Computed values

We ran DFT-LDA on IrMn (Cmmm) (remark: not the ground state) and found that its net magnetic moment is 1.77 μB/atom.